{"formula": "germanium ditelluride", "case": "freestanding sheet", "xc": "PBE+SOC", "computed band gap [eV]": 0.00}
{"formula": "Hf3Zr2C2N3", "sg": "No. 160", "xc": "DFT-PBE", "computed band gap [eV]": 0.00}